Calculated properties

| Formula | System | Theory | Result |
|---|---|---|---|
| gas-phase ligand exchange Hf(N(CH3)2)3Cp + Al(CH3)3 → Hf(N(CH3)2)2(CH3)Cp + Al(N(CH3)2)(CH3)2 | - | ωB97X-D3(BJ) | entropy of activation at 298 K and 1 bar from the separated reactants, singlet pathway -212.7 J/(mol K); ΔZPE‡ (singlet path, relative to separated reactants) 9.5 kJ mol⁻¹ |
| gas-phase ligand exchange Ta((CH3)3CN)(N(CH3)2)3 + BCl3 → Ta((CH3)3CN)(N(CH3)2)2Cl + BCl2N(CH3)2 | - | ωB97X-D3(BJ) | ΔSTS (298 K, 1 bar, singlet, step 2 of 2, vs. separated reactants) -206.7 J/(mol K); ΔE_ZPE (separated reactants → transition state of singlet step 2 of 2) 12.6 kJ mol⁻¹ |
| GeCl(NH2)3 + NH3 → Ge(NH2)4 + HCl (gas-phase protonolysis) | - | ωB97X-D3(BJ) | ΔSTS (298 K, 1 bar, singlet, step 1 of 2, vs. separated reactants) -169.6 J/(mol K); ΔE_ZPE (separated reactants → transition state of singlet step 1 of 2) 14.6 kJ mol⁻¹ |
| the gas-phase protolysis Ru(CH2CHCH2)2(cod) + HCl → Ru(CH2CHCH2)(cod)Cl + CH3CHCH2 | cod: 1,5-cyclooctadiene | ωB97X-D3(BJ) | ΔSTS (298 K, 1 bar, singlet, step 1 of 2, vs. separated reactants) -140.8 J/(mol K); ΔE_ZPE (separated reactants → transition state of singlet step 1 of 2) 3.4 kJ mol⁻¹ |
| gas-phase silylation Ni(CH2CHCH2)Cp + Si2Cl6 → Ni(SiCl3)Cp + SiCl3CH2CHCH2 | - | ωB97X-D3(BJ) | ΔSTS (298 K, 1 bar, singlet, step 1 of 2, vs. separated reactants) -206.0 J/(mol K); ΔE_ZPE (separated reactants → transition state of singlet step 1 of 2) 6.4 kJ mol⁻¹ |
| the gas-phase protolysis Pt(MeCp)(CH3)Cl2 + HCl → Pt(MeCp)Cl3 + CH4 | - | ωB97X-D3(BJ) | ΔSTS (298 K, 1 bar, singlet, step 2 of 2, vs. separated reactants) -131.8 J/(mol K); ΔE_ZPE (separated reactants → transition state of singlet step 2 of 2) 6.8 kJ mol⁻¹ |
| the gas-phase oxidative addition Mo(CH2CHCHCH2)2 + CH4 → MoH(CH2CHCHCH2)2(CH3) | - | ωB97X-D3(BJ) | ΔSTS (298 K, 1 bar, singlet, step 2 of 2, vs. separated reactants) -168.8 J/(mol K); ΔE_ZPE (separated reactants → transition state of singlet step 2 of 2) 5.4 kJ mol⁻¹ |
| gas-phase ligand-exchange reaction W(CH3)6 + Zn(C2H5)2 → W(C2H5)(CH3)5 + Zn(C2H5)(CH3) | - | ωB97X-D3(BJ) | ΔSTS (298 K, 1 bar, singlet, step 1 of 2, vs. separated reactants) -215.8 J/(mol K); ΔE_ZPE (separated reactants → transition state of singlet step 1 of 2) 8.6 kJ mol⁻¹ |
| gas-phase protolysis MoCp2Cl2 + N2H4 → Mo(NH2NH)Cp2Cl + HCl | - | ωB97X-D3(BJ) | ΔSTS (298 K, 1 bar, singlet, step 2 of 2, vs. separated reactants) -169.4 J/(mol K); ΔE_ZPE (separated reactants → transition state of singlet step 2 of 2) -9.5 kJ mol⁻¹ |
| W(NH2)3Cl3 + NH3 → W(NH2)4Cl2 + HCl (gas-phase protonolysis) | - | ωB97X-D3(BJ) | ΔSTS (298 K, 1 bar, singlet, step 2 of 2, vs. separated reactants) -132.2 J/(mol K); ΔE_ZPE (separated reactants → transition state of singlet step 2 of 2) -4.0 kJ mol⁻¹ |
| the gas-phase ligand exchange IrCl3 + SiH(CH3)3 → IrHCl2 + SiCl(CH3)3 | - | ωB97X-D3(BJ) | entropy of the transition state of step 2 in the 2-step triplet path relative to the isolated reactants at 298 K and 1 bar -173.0 J/(mol K); zero-point contribution to the transition-state enthalpy relative to the separated reactants, triplet path, step 2 of 2 4.2 kJ mol⁻¹ |